Computed values

## α-cristobalite SiO2(101) with 4.9 single silanols per nm², band of the symmetric C-H stretch of CH3 bonded to In (2 modes per cell) at the reacting site after the step Hf-O-H* + InMe3 → Hf-O-InMe2* + CH4 (earlier: HfCl4 binds at O-H and loses Cl as HCl, then H2O replaces the grafted group's Cl with OH, releasing HCl (three times)), 1.6 nm² cell
PBEsol results
remark: not checked against measurements; noisy force constants; the product may have lower forms
IR band intensity per simulation cell (electric field along the surface normal): 4.1 km/mol

## gas-phase reaction Ir(cod)Cp + CH3OH → Ir(CH3O)(cod) + CpH, cod: 1,5-cyclooctadiene
transition-state theory with Eckart tunneling on PBE0-D3(BJ)//ωB97X-D3(BJ) results
remark: the same calculation in ωB97M-V missed its lab check on rates
decadic logarithm of the reaction rate constant in cm³ per molecule per second at 100 °C in the high-pressure limit: -34.6
decadic logarithm of the reaction rate constant in cm³ per molecule per second at 200 °C in the high-pressure limit: -29.0
decadic logarithm of the reaction rate constant in cm³ per molecule per second at 300 °C in the high-pressure limit: -25.5
decadic logarithm of the reaction rate constant in cm³ per molecule per second at 400 °C in the high-pressure limit: -23.3